DFT-r2SCAN gives Mo4 Sc1 W1 (#12) a states at Fermi level with spin-orbit coupling of 0.63 per eV per atom. r2SCAN+SOC gives Ag1 O6 Sb1 Sr2 (#14) a r2SCAN gap with the coupling of 1.45 eV. r2SCAN+rVV10 shifted to the HSE06 gap gives Cs3TlTe4 (Immm) a refractive index at 589 nm (along a) of 1.98, a refractive index at 589 nm (along b) of 3.30 and a refractive index at 589 nm (along c) of 2.34. DFT-r2SCAN predicts that 57Fe Mössbauer spectroscopy of Be1 Fe2 Ti3 (#123) has an isomer shift against α-iron (Fe) of -0.32 mm/s, a quadrupole splitting (Fe) of -0.04 mm/s, a field gradient Vzz (Fe) of -0.26 ×10²¹ V/m² and a field gradient's asymmetry (Fe) of 0.00. r2SCAN+rVV10 predicts that Tl2ThI2Br4 (C2/m) has a hole mass (at 23° from the normal to the bc plane) of 1.5 m_e, a hole mass (at 13° from [10−1]) of 2.1 m_e and a hole mass (along b) of 5.5 m_e. r2SCAN+U gives K1 O11 V6 (#4) an effective density of valence states at 300 K of 1.8e+20 per cm³, a distance to the next valence band of its spin of 0.00 eV and a distance to the valence top of the other spin of 2.19 eV. r2SCAN+U shifted to the HSE06 gap predicts that CrVO3 (C2) has a refractive index at 589 nm (along b) of 2.40, a refractive index at 589 nm (perpendicular to the bc plane) of 2.44 and a refractive index at 589 nm (along c) of 2.52. DFT-r2SCAN predicts that Al8 Cr4 Er1 (#139) has a mean Bader basin volume (Er) of 16.7 Å³, a mean Bader basin volume (Cr) of 16.8 Å³ and a mean Bader basin volume (Al) of 15.7 Å³. r2SCAN+U predicts that Ag2 Cr1 F6 (#136) has a nearest neighbours (Cr–F) of 1.88 Å and a nearest neighbours (Ag–F) of 2.25 Å. r2SCAN+rVV10 shifted to the HSE06 gap gives Cl6 Pd1 Zn1 (#163) a refractive index at long wavelengths of 2.30, an electronic permittivity of 5.29, a refractive index at 589 nm of 2.56, a birefringence at long wavelengths of 0.047, a birefringence at 589 nm of 0.063 and an onset of direct absorption at 1 per μm of 2.74 eV. r2SCAN+rVV10 predicts that Br6 Cd1 K1 Sb1 (#149) has an electron mass (in the ab plane) of 1.2 m_e and an electron mass (along c) of 0.86 m_e. DFT-r2SCAN gives Cu4 Ga1 Sn3 Sr2 (#115) a unscreened plasma energy of free electrons of 5.54 eV, a least unscreened plasma energy over polarisations of 5.05 eV, a lowest plasmon of 12.52 eV, a plasmonic quality −ε1/ε2 at 633 nm of 0.83, a sunlight absorbed by an opaque piece of 35 % and a daylight through a 10 nm film of 44 %. DFT-r2SCAN predicts that Ga1 In7 Mg4 (#2) has a resistivity times mean free path along worst axis of 12.9 ×10⁻¹⁶ Ω m². DFT-r2SCAN gives SrPt2GeSi (P4/nmm) a unscreened plasma energy of free electrons of 4.83 eV, a least unscreened plasma energy over polarisations of 2.08 eV, a lowest plasmon of 15.27 eV, a plasmonic quality −ε1/ε2 at 633 nm of 0.60, a sunlight absorbed by an opaque piece of 36 % and a daylight through a 10 nm film of 39 %. r2SCAN+SOC predicts that C14H12N2O3 (#9) has a valence spin splitting of 0.00 meV and a conduction spin splitting of 0.00 meV. DFT-r2SCAN gives Ga1 Gd3 O6 (#36) a mean Bader charge (Gd) of 2.15 e, a mean Bader charge (Ga) of 1.85 e and a mean Bader charge (O) of -1.38 e. r2SCAN shifted to the HSE06 gap predicts that α-NaAlO2 (R-3m) has an onset of direct absorption at 1 per μm of 6.87 eV, a calculated onset above band gap of 0.01 eV, an onset of direct absorption at 10 per μm of 7.29 eV, a direct absorption at 589 nm of 0.00 per μm and an efficiency of an ideal solar cell 0.5 μm thick by direct absorption of 0.0 %. DFT-r2SCAN predicts that the 119Sn Mössbauer spectrum of Ca2Rh2InSn3 (Cm) has a mean isomer shift against CaSnO3 or SnO2 of 1.81 mm/s. DFT-r2SCAN gives Ga5 Ni1 (#140) a resistivity times mean free path along worst axis of 28.1 ×10⁻¹⁶ Ω m². DFT-r2SCAN predicts that Hf1 Nb1 O4 (#65) has a magnetic moment of 0.00 μB/atom. DFT-r2SCAN gives Co2 Fe1 Ga2 Ir2 Mn1 (#115) a magnetisation of 1.07 T and a spin polarisation at Fermi level of 19 %. DFT-r2SCAN gives Ca4 Cu1 Ga3 (#25) a mean Bader charge (Ca) of 1.33 e, a mean Bader charge (Cu) of -1.26 e and a mean Bader charge (Ga) of -1.36 e. DFT-r2SCAN predicts that Sr2YZn4Si4 (Immm) has a permittivity at 633 nm (ε1) of 11 and a permittivity at 633 nm (ε2) of 14. DFT-r2SCAN predicts that Pd2 Rh1 Sc3 (#123) has a colour CIELAB (L*) of 72, a colour CIELAB (a*) of 2, a colour CIELAB (b*) of 23 and a colour CIELAB (C*) of 23.